Au4GeBi2S (No. 139) | SevenNet-l3i5 (machine-learned potential) | atomic volume: 22.5 Å^3/atom
HgNa2S2 (No. 139) | PET-OMAD-S (machine-learned potential) | atomic volume: 25.6 Å^3/atom
InKS (No. 11) | r²SCAN+SOC | atomic volume: 30.4 Å^3/atom
Pb2Ge3SeTe4 (No. 44) | DFT (LDA) | atomic volume: 27.7 Å^3/atom
TaPtGa (F-43m) | SCAN | atomic volume: 17.7 Å^3/atom
AlGaNP (No. 160) | MACE-MPA-0 (machine-learned potential) | atomic volume: 15.9 Å^3/atom
ScNaFr2Br2Cl4 (No. 139) | r²SCAN+SOC | atomic volume: 31.5 Å^3/atom
NiAs-type AlP (P63/mmc), at 4 GPa | OFR2 | atomic volume: 15.4 Å^3/atom